Calculated properties

Compound & Case & Theory & Remark & Oxygen K-edge absorption threshold shift ΔE relative to the same atom in the absence of the defect [eV] & Centre-of-gravity shift of the O K-edge absorption spectrum with respect to the same atom in the defect-free cell [eV] \\
\hline
a-InGaO (In:Ga = 1:5) & O atom (neighbours Ga at 1.86 Å (which has 4 O), Ga at 1.92 Å (5 O), In at 2.12 Å (5 O); 3.59 Å from the defect) at an O vacancy (charge 0; the missing O was bonded to 1 In and 2 Ga; nearest metals Ga at 1.5 Å, In at 1.8 Å, Ga at 2.3 Å, Ga at 3.2 Å and Ga at 3.4 Å) & r2SCAN with a full core hole & such values missed their lab check; a learned potential made the glass & -0.26 & 0.27 \\
a-GaZnO (Ga:Zn = 1:1) & O atom (neighbours Ga at 1.84 Å (which has 4 O), Ga at 1.86 Å (4 O), Ga at 1.94 Å (3 O); 3.18 Å from the defect) at an O vacancy (charge 0; the missing O was bonded to 2 Ga and 1 Zn; nearest metals Zn at 1.6 Å, Ga at 1.6 Å, Ga at 2.7 Å, Zn at 3.7 Å and Ga at 3.7 Å) & r2SCAN with a full core hole & such values missed their lab check; a learned potential made the glass & -0.38 & 0.02 \\
a-InGaO (In:Ga = 1:1) & O atom (of a hydroxyl; neighbours Ga at 1.92 Å (which has 4 O), Ga at 1.98 Å (4 O); H at 0.977 Å; 0.98 Å from the defect) at interstitial H (charge +1; as a hydroxyl; nearest metals Ga at 2.4 Å, Ga at 2.5 Å, Ga at 2.5 Å, Ga at 2.6 Å and In at 3.2 Å) & r2SCAN with a full core hole & such values missed their lab check; a learned potential made the glass & 1.61 & 0.91 \\
a-InGaO (In:Ga = 2:1) & O atom (neighbours Ga at 1.95 Å (which has 4 O), In at 2.23 Å (6 O), In at 2.24 Å (5 O), In at 2.35 Å (6 O); 2.42 Å from the defect) at an O vacancy (charge 0; the missing O was bonded to 2 In and 1 Ga; nearest metals In at 1.9 Å, In at 2.1 Å, Ga at 2.2 Å, In at 3.6 Å and In at 3.6 Å) & LAK with a full core hole on r2SCAN geometries & such values missed their lab check; a learned potential made the glass; it may ionize in a larger cell & -0.53 & -0.20 \\
amorphous 1:1:2 indium-gallium-zinc oxide & O atom (neighbours Zn at 1.83 Å (which has 3 O), Ga at 1.86 Å (4 O), Ga at 1.91 Å (4 O); 3.4 Å from the defect) at an O vacancy (charge +2; the missing O was bonded to 2 In and 2 Zn; nearest metals Zn at 1.8 Å, In at 2.3 Å, In at 2.3 Å, Zn at 2.8 Å and Ga at 3.3 Å) & r2SCAN with a full core hole & such values missed their lab check; a learned potential made the glass & 0.04 & 0.57 \\
a-InGaZnO4 at a low density of 4.75 g/cm³ & O atom (neighbours Ga at 1.86 Å (which has 4 O), Ga at 1.87 Å (4 O), In at 2.17 Å (5 O); 2.55 Å from the defect) at an O vacancy (charge +2; the missing O was bonded to 3 In and 1 Ga; nearest metals In at 2.0 Å, In at 2.2 Å, Ga at 2.4 Å, In at 2.8 Å and Zn at 3.6 Å) & r2SCAN with half a core hole & such values missed their lab check; a learned potential made the glass; includes a lasting rearrangement of the glass & -0.65 & -0.76 \\
Ga2O3 with an amorphous structure & O atom (of a hydroxyl; neighbours Ga at 1.88 Å (which has 4 O), Ga at 1.96 Å (6 O); H at 0.978 Å; 0.98 Å from the defect) at interstitial H (charge +1; as a hydroxyl; nearest metals Ga at 2.4 Å, Ga at 2.5 Å, Ga at 2.5 Å, Ga at 2.6 Å and Ga at 3.0 Å) & LAK with a full core hole on r2SCAN geometries & such values missed their lab check; a learned potential made the glass & 2.27 & 0.93 \\
amorphous 2:3:1 indium-gallium-zinc oxide & O atom (of a hydroxyl; neighbours In at 2.20 Å (which has 6 O), In at 2.24 Å (5 O), In at 2.26 Å (5 O); H at 0.980 Å; 0.98 Å from the defect) at interstitial H (charge +1; as a hydroxyl; nearest metals Zn at 2.5 Å, Ga at 2.6 Å, In at 2.6 Å, In at 2.7 Å and In at 2.7 Å) & r2SCAN with a full core hole & such values missed their lab check; a learned potential made the glass & 2.24 & 0.95 \\